Within HSE06, SbIO6 (P312) is found to have a theoretical bandgap of 3.9 eV.
Within r²SCAN+rVV10, RbLuSe2 (P6_3/mmc) is found to have a theoretical bandgap of 2.3 eV.